crystal  symmetry  system  theory  remark  result
(001)-oriented Ge1 Hf1 Pt1 surface  No. 62  film thickness 11.5 Å  DFT-LDA  doubtful: it includes the strain energy of another functional's geometry  surface formation energy 2.46 J/m2
cobalt distannide  No. 140  Pt on the Co site (Pt_Co), substituted fraction x = 1/8  PET-OMat-S (machine-learned potential)  -  energy of substitution -0.87 eV